Computed values

Q: What does r2SCAN give for a Ge dangling bond (backed by three Si) with added Cl near the interface of SiO2 on relaxed Si0.75Ge0.25(001) (distance from interface 2 into the Si0.75Ge0.25: 0.6 Å) (remark: one site in one model; one charge is only metastable; a lower structure may be missing; the same calculation in HSE06 missed its lab check)?
A: The (+2/0) charge transition level above the VBM of Si0.75Ge0.25 is -1.15 eV.